{"formula": "B27 TiSi", "case": "neutral Ti monovacancy (VTi), supercell size: 32 atoms, chemical potential limit: Si-rich", "xc": "PBE", "E_f [eV]": 1.71}
{"formula": "δ-HfN", "case": "neutral N monovacancy (VN), supercell size: 32 atoms, chemical potential limit: Hf-rich", "xc": "MACE-MPA-0 (machine-learned potential)", "E_f [eV]": -0.48}
{"formula": "Y2Sc3InN6", "sg": "Cm", "case": "neutral In-on-Y antisite (site 1 of 2), 24-atom cell, from the pure elements", "xc": "PBEsol", "E_f [eV]": 4.07}
{"formula": "Pb3ZrTi2O9", "sg": "P4mm", "case": "neutral Ti monovacancy (VTi) (site 2 of 2), relative to the pure elements, supercell of 30 atoms", "xc": "PBE", "E_f [eV]": 12.78}
{"formula": "Mo4SSe7", "sg": "P3m1", "case": "neutral H interstitial defect (H_i), relative to the pure elements, supercell of 36 atoms", "xc": "rVV10", "E_f [eV]": 1.11}
{"formula": "β-Si3N4", "case": "neutral O interstitial defect (O_i), supercell size: 28 atoms, chemical potential limit: N-rich", "xc": "r2SCAN", "remark": "doubtful: it includes the strain energy of another functional's geometry", "E_f [eV]": 1.68}
{"formula": "GeSiC2", "sg": "R3m", "case": "neutral Ge-on-C antisite defect (GeC) (next to 1 Ge and 3 Si), relative to the pure elements, supercell of 28 atoms", "xc": "PBE", "remark": "doubtful: it includes the strain energy of another functional's geometry", "E_f [eV]": 3.51}
{"formula": "YCI", "sg": "C2/m", "case": "neutral native C interstitial (C_i), relative to the pure elements, supercell of 24 atoms", "xc": "optB88-vdW", "remark": "doubtful: it includes the strain energy of another functional's geometry", "E_f [eV]": 2.11}
{"formula": "NbMo", "sg": "Cmmm", "case": "neutral Mo monovacancy (VMo), biaxially strained by -1.5% in the (100) plane, supercell of 32 atoms, niobium-rich", "xc": "PBE", "remark": "doubtful: it includes the strain energy of another functional's geometry", "E_f [eV]": 3.20}
{"formula": "In4AlGaN6", "sg": "Cm", "case": "neutral native N interstitial (N_i), relative to the pure elements, supercell of 36 atoms", "xc": "PET-OMat-S (machine-learned potential)", "E_f [eV]": 2.75}
{"formula": "Ga2BiSe4", "sg": "P4/nnc", "case": "neutral Cu interstitial defect (Cu_i), relative to the pure elements, supercell of 28 atoms", "xc": "r2SCAN", "E_f [eV]": 1.69}
{"formula": "AlPO4", "sg": "I-4", "case": "neutral P monovacancy (VP), (001) biaxial strain ε = -1.5%, 48-atom cell, relative to the pure elements", "xc": "r2SCAN", "remark": "doubtful: it includes the strain energy of another functional's geometry", "E_f [eV]": 17.48}
{"formula": "CuPt-ordered Ga2PAs", "case": "neutral As-on-Ga antisite defect (AsGa) (next to 3 As and 1 P), relative to the pure elements, supercell of 28 atoms", "xc": "PET-OMat-S+D3(BJ) (machine-learned potential)", "E_f [eV]": 2.22}
{"formula": "WSiC2", "sg": "P6_3mc", "case": "neutral C monovacancy (VC) (3-fold site), relative to the pure elements, supercell of 32 atoms", "xc": "PBEsol", "remark": "doubtful: it includes the strain energy of another functional's geometry", "E_f [eV]": 1.78}
{"formula": "Ti2HfCN2", "sg": "Imm2", "case": "neutral Ti monovacancy (VTi) (site 2 of 2), relative to the pure elements, supercell of 30 atoms", "xc": "PET-OMat-S (machine-learned potential)", "E_f [eV]": 4.16}
{"formula": "TiNb3Al2C2", "sg": "P3m1", "case": "neutral native Nb interstitial (Nb_i), relative to the pure elements, supercell of 32 atoms", "xc": "PET-MAD-S 1.6 (machine-learned potential)", "E_f [eV]": 2.97}
{"formula": "WMo2VS8", "sg": "Imm2", "case": "neutral S-on-Mo antisite defect (S_Mo), relative to the pure elements, supercell of 24 atoms", "xc": "PBE+D3(BJ)", "E_f [eV]": 6.28}
{"formula": "InGaO3", "sg": "Cm", "case": "neutral Cu interstitial, 30-atom cell, from the pure elements", "xc": "MACE-MPA-0+D3(BJ) (machine-learned potential)", "E_f [eV]": 2.11}
{"formula": "InBPAs", "sg": "P3m1", "case": "neutral In monovacancy (VIn), relative to the pure elements, supercell of 36 atoms", "xc": "PBEsol", "E_f [eV]": 0.44}
{"formula": "alpha-Ta2C", "case": "neutral Ta monovacancy (VTa), supercell size: 27 atoms, chemical potential limit: C-rich", "xc": "PBEsol", "remark": "doubtful", "E_f [eV]": 4.45}
{"formula": "CdZnSe2", "sg": "R3m", "case": "neutral Zn monovacancy (VZn), relative to the pure elements, supercell of 28 atoms", "xc": "PBE", "E_f [eV]": 3.22}
{"formula": "K2Hg2BiSb", "sg": "P-6m2", "case": "neutral Hg-on-Bi antisite defect (HgBi), relative to the pure elements, supercell of 24 atoms", "xc": "MACE-MPA-0 (machine-learned potential)", "E_f [eV]": 0.24}
{"formula": "Li5Sn2", "sg": "R-3m", "case": "neutral Sn vacancy, 28-atom cell, Sn-rich", "xc": "r2SCAN+rVV10", "remark": "doubtful: it includes the strain energy of another functional's geometry", "E_f [eV]": 1.88}
{"formula": "W2MoGeSi5", "sg": "Cm", "case": "neutral Si vacancy (next to 1 Ge, 1 Mo, 4 Si and 4 W), 27-atom cell, from the pure elements", "xc": "SevenNet-0 (machine-learned potential)", "E_f [eV]": 1.17}
{"formula": "SnO", "case": "neutral O monovacancy (VO) in a sheet, supercell size: 36 atoms, chemical potential limit: O-rich", "xc": "PBEsol", "E_f [eV]": 4.09}
{"formula": "HfZrSe2Te2", "sg": "P-3m1", "case": "neutral Zr-on-Hf antisite defect (ZrHf), relative to the pure elements, supercell of 24 atoms", "xc": "SevenNet-0 (machine-learned potential)", "remark": "doubtful: it includes the strain energy of another functional's geometry", "E_f [eV]": -0.14}
{"formula": "HfTaC2", "sg": "R-3m", "case": "neutral H interstitial defect (H_i), relative to the pure elements, supercell of 28 atoms", "xc": "PBEsol", "E_f [eV]": 1.44}
{"formula": "SnSb2Te4", "sg": "R-3m", "case": "neutral Te-on-Sn antisite defect (TeSn), relative to the pure elements, supercell of 28 atoms", "xc": "rev-vdW-DF2", "E_f [eV]": 1.41}
{"formula": "Si2GeSn", "sg": "P-4m2", "case": "neutral Si monovacancy (VSi), (001) biaxial strain ε = +2.4%, 32-atom cell, relative to the pure elements", "xc": "LDA", "E_f [eV]": 2.05}
{"formula": "HfSnO4", "sg": "Cmmm", "case": "neutral O monovacancy (VO) (next to 2 Hf and 1 Sn), biaxially strained by -0.75% in the (001) plane (tetragonal {001}), cell of 24 atoms, relative to the elemental phases", "xc": "PBEsol", "E_f [eV]": 4.80}
{"formula": "HfZr3TiN5", "sg": "R3m", "case": "neutral N monovacancy (VN) (site 2 of 5), relative to the pure elements, supercell of 40 atoms", "xc": "PET-MAD-S 1.6 (machine-learned potential)", "E_f [eV]": 3.15}
{"formula": "NbMoS2Se2", "sg": "P-6m2", "case": "neutral Mo-on-Nb antisite defect (MoNb), relative to the pure elements, supercell of 24 atoms", "xc": "PBE+D3(BJ)", "E_f [eV]": 0.51}